Calculated properties

Within r2SCAN, Tb2GaSe (space group Cmcm) is found to have a formation energy of -1.45 eV/atom. Within r2SCAN, MnAl2Si (space group P42nm) is found to have a density of 3.85 g/cm³, an energy above competing phases of 132 meV/atom and a cohesive energy of 3.88 eV/atom. Within r2SCAN+rVV10, a neutral Se vacancy in AgCd2GaSe4 (space group Cm) (Se-rich) is found to have a formation energy of 1.53 eV. Within r2SCAN+rVV10, the (001) surface of LaGaTe2 (space group P21/m) is found to have a surface energy of 0.60 J/m2. A (001)-oriented surface of lanthanum arsenate (LaAsO4) (space group I41/a) was studied in r2SCAN, where its surface energy equals 0.78 J/m2. Within RPBE, a (010)-oriented surface of CaPdSn2 (space group Cmcm) is found to have an adsorption energy of C by RPBE of 4.045 eV, an adsorption energy of CH3 by RPBE of 0.95 eV and an adsorption energy of C less that of CH3 by RPBE of 3.09 eV. ScPd7Ge2 (space group I4/mmm) was studied in r2SCAN, where its density equals 9.64 g/cm³, its energy above competing phases equals 32 meV/atom, its cohesive energy equals 4.70 eV/atom and its states at Fermi level equals 0.30 per eV per atom. Cu2ZnGeTe2Se2 (space group C2) was studied in HSE06, where its calculated least direct gap equals 0.73 eV and its calculated band gap with spin-orbit coupling equals 0.57 eV.